With r²SCAN, we obtain for SrMgIn2O5 in Cmcm a formation energy of -2.35 eV/atom.
Calculations on rhombohedral magnesium tungsten cobalt phosphide (MgW2CoP4) in R3m with r²SCAN+rVV10 yield a net magnetic moment of 0.00 μB/atom.
Calculations on HfPt3In5 in P3m1 with r²SCAN yield a formation energy of -0.69 eV/atom.
Calculations on orthorhombic niobium molybdenum oxide (NbMoO4) in Pca21 with r²SCAN+U yield a formation energy of -2.54 eV/atom.
With r²SCAN, we obtain for CaV4CoInSi in P4/mbm a density of 5.43 g/cm³, an energy above competing phases of 656 meV/atom, a cohesive energy of 3.85 eV/atom and a states at Fermi level of 0.72 per eV per atom.
With r²SCAN+rVV10, we obtain for trigonal La5Sb4P in P-3m1 a density of 6.05 g/cm³, an energy above competing phases of 20 meV/atom, a cohesive energy of 5.15 eV/atom and a states at Fermi level of 0.08 per eV per atom.
With r²SCAN, we obtain for a (110)-oriented surface of cubic cesium barium arsenide (CsBaAs) in F-43m an ionization energy of 2.42 eV.
With r²SCAN+rVV10, we obtain for orthorhombic gallium hafnium fluoride (GaHfF7) in Cmmm a volume of 12.0 Å³/atom.
With r²SCAN, we obtain for trigonal tungsten beryllium carbide (WBe2C2) in P-3m1 a net magnetic moment of 0.00 μB/atom.
With r²SCAN, we obtain for CsLiGe2 in Fd-3m a volume of 31.3 Å³/atom.
With r²SCAN+U, we obtain for Lu2VO5 in P21/m (remark: the magnetic order is undecided) a largest atomic moment of 0.74 μB, a magnetisation of 0.11 T and a lead of parallel spins over the best other order of 0.0 meV per magnetic atom.
Calculations on tetragonal CuGa2AsSe2 in I-4m2 with derived from AFQMC on cohesion (with the RPA's size correction) yield a correlation contribution to the cohesive energy of 1.64 eV per atom.